| Crystal | Symmetry | Case | Theory | Result |
|---|---|---|---|---|
| Pb1 S1 Sn1 Te1 | No. 160 | neutral missing Te atom, 28-atom cell, from the pure elements | r2SCAN+rVV10 | formation enthalpy 2.14 eV |
| C2 Hf1 Zr1 | No. 129 | neutral missing C atom (next to 1 Hf and 5 Zr), 32-atom cell, from the pure elements | DFT (PBEsol) | formation enthalpy 1.28 eV |
| (111)-oriented Ir1 Si2 surface | No. 225 | 13.1 Å film | DFT (r2SCAN) | electronic DOS in a window of about ±0.2 eV centered on the Fermi energy 0.432 states/eV per atom |
| 1T-TiSe2 | P-3m1 | sheet, 3 layers | r2SCAN+D3(BJ) | E_vac − EF 5.46 eV |